Compound  Symmetry  Functional  Cell volume per atom [A^3/atom]
Al1 Ta1 Ti1 W1  F-43m  DFT (PBE)  16